optB88-vdW//rev-vdW-DF2 gives MoO₂I₂(a) → MoO₂I(a) + I(a) on the Mo(111) facet (remark: the same calculation in rev-vdW-DF2 missed its lab check; it probably has a faster way to split) an energy of the transition state relative to the gas-phase reactant of -6.65 eV. optB88-vdW//rev-vdW-DF2 predicts that the reaction HCOOH* → HCO* + OH* on Ru(10-15) precovered with 1.2 dmpd per nm² (1.69 nm² cell, dmpd: 2,4-dimethylpentadienyl) (remark: the same calculation in rev-vdW-DF2 missed its lab check on clean surfaces' barriers; any barrier to entering the layer is left out) has an energy of the transition state relative to the gas-phase reactant of -0.93 eV. RPBE//rev-vdW-DF2 predicts that the reaction Hf(N(CH3)2)3(Cp)* → Hf(CH3NCH2)(N(CH3)2)2(Cp)* + H* on Hf/N-terminated HfN(100) has an energy of the transition state relative to the gas-phase reactant of 2.06 eV. RPBE//rev-vdW-DF2 gives Si₂H₆* → SiH₃SiH₂* + H* on Rh(211) precovered with 5.6 Cl/nm² (slab cell with a surface area of 1.07 nm²) (remark: the saddle has no imaginary mode on a rigid slab; the saddle is mainly another motion than the bond's breaking) an energy of the transition state relative to the gas-phase reactant of 0.48 eV.